According to HSE06, Ta substituting for Cr (Ta_Cr) in C11b Cr2Al (1 in every 18 substituted) has a ΔE_sub of -0.3 eV.
According to r²SCAN, a (010)-oriented surface of monoclinic Y5TiN6 in C2/m (5.0 Å slab) has a DOS near EF (about ±0.2 eV) of 0.269 states/eV per atom.
According to SG4, neutral H at an interstitial site (H_i) in orthorhombic La2Ru5Si4 in Fmmm (simulation box of 33 atoms) (remark: doubtful: the average over energy may be far from the value at the Fermi level itself, and can even change the other way) has a DOS near EF (about ±0.4 eV) of 0.332 states/eV per atom.
At the HSE06 level, Sc3HfZr2Ru3Ir3 in Imm2 shows a heat of formation of -1.1 eV atom⁻¹.
According to PBEsol, a neutral Ba-site vacancy (V_Ba) in orthorhombic Ba2Lu2O5 in Ima2 (36-atom cell, μi = μi(pure element)) has a formation energy of 7.4 eV.
According to SCAN, magnesium metagermanate ilmenite has a mh* (harmonic average over directions) of 1.932 m_e.
At the HSE06 level, a (11-20)-oriented surface of trigonal Co2Pd3Ni in P3m1 (7.9 Å slab) shows a magnetic moment of 1.0 Bohr magnetons per atom.
According to r²SCAN, cubic NiCuAl2 in Fm-3m has a lattice parameter a of 5.810 Å, a mass per unit volume of 5.969 g/cm3, an avg. NN distance rNN of 2.516 Å and a shortest interatomic distance d_min of 2.516 Å.